Simulation summary

- ZnAg₂Hf [#225]: DFT (PBEsol) lowest q = 0 optical phonon frequency ν_opt (minus sign if imaginary) 117.6 cm^-1, electron-phonon coupling strength λ 0.591, average distance an electron travels between collisions at 300 K 5.217 nm
- TcCsF₆ [#225]: SevenNet-0 (machine-learned potential) lowest q = 0 optical phonon frequency ν_opt (minus sign if imaginary) 26.46 cm^-1
- TiSe₂ [#136]: DFT-LDA lowest q = 0 optical phonon frequency ν_opt (minus sign if imaginary) 30.43 cm^-1
- MnCrCaP₂ [#119]: HSE06 hybrid DFT (remark: doubtful: it relaxed to a cell whose proportions differ from the given one's by over 8%) lowest q = 0 optical phonon frequency ν_opt (minus sign if imaginary) 123.8 cm^-1
- TiSiO₄ [#65]: r2SCAN meta-GGA lowest q = 0 optical phonon frequency ν_opt (minus sign if imaginary) 122.6 cm^-1
- In₄TaHf [#123], -2% isotropic strain within the (001) plane: HSE06 hybrid DFT lowest q = 0 optical phonon frequency ν_opt (minus sign if imaginary) 62.63 cm^-1
- SnIrFeMn [#47]: DFT (PBEsol) lowest q = 0 optical phonon frequency ν_opt (minus sign if imaginary) 102.1 cm^-1
- PtBaP₂ [#10]: DFT (PBEsol) lowest q = 0 optical phonon frequency ν_opt (minus sign if imaginary) 76.90 cm^-1
- GaIn₂Y₆P₃ [#12]: PET-OMat-S (machine-learned potential) lowest q = 0 optical phonon frequency ν_opt (minus sign if imaginary) 45.87 cm^-1
- Sn₂CdMg₂Te₅ [#160], same cell size and shape as Mg₂CdZn₂Te₅: DFT (PBEsol) lowest q = 0 optical phonon frequency ν_opt (minus sign if imaginary) -36.95 cm^-1
- TiVWC₃ [#174]: DFT (PBEsol) lowest q = 0 optical phonon frequency ν_opt (minus sign if imaginary) 145.6 cm^-1
- NiCaSi₃ [#107]: SevenNet-0 (machine-learned potential) lowest q = 0 optical phonon frequency ν_opt (minus sign if imaginary) 91.25 cm^-1